First-principles data

MoSeTe in R3m, rhombohedral | PBE+D3(BJ) (remark: without LO-TO splitting) | ω_max(Γ) 319 cm^-1
Li4O4W in I4/m, tetragonal | LDA (remark: doubtful: it includes the strain energy of another functional's geometry) | ΔHf -2.20 eV per atom
BaPb2Sb2 in Cmc21, orthorhombic | GGA-PBEsol | ΔHf -0.38 eV per atom
Ni6SbSe2 in I4mm | GGA-PBE | electronic density of states near the Fermi level (within about 0.2 eV) 0.933 states/eV per atom
half-Heusler NiSiTi, uniaxial [111] strain of +1.6%, laterally clamped | mBJ | computed Eg (direct) 1.187 eV
C2HfTa in P4/mmm, tetragonal | GGA-PBEsol | lowest zone-center optical phonon frequency (negative if imaginary) 163.3 cm^-1
C3Ge5 in Amm2, orthorhombic, under 15 GPa pressure | GGA-PBEsol | volume 13.0 Å^3/atom
ZrPCl in P3m1, +1.6% biaxial strain in the (0001) plane, other dimensions held | LDA | computed Eg 1.71 eV